* orthorhombic WZr3N6 (Cmc2_1), Mo_W, 1 in every 4 substituted: r²SCAN+SOC (remark: doubtful: it includes the strain energy of another functional's geometry) ΔE_sub 0.37 eV